Compound, System, Method, Remark, Energy of the 0/-1 charge transition level above the valence-band maximum of germanium [eV]
interstitial H near the interface of GeO2 on Ge(001), "4.2 Å into the Ge from interface 1, bonded to 2 Ge at charge +1, bonded to 1 Ge at charge -1", r2SCAN, one site in one model; a metastable level in HSE06; its rebonding leaves an atom further out short of a bond; the same calculation in HSE06 missed its lab check, 0.23